compound & space group & theory & calculated band gap [eV] \\
\hline
orthorhombic Cs$_{2}$PdTe$_{2}$ & Immm, #71 & vdW-DF & 0.84 \\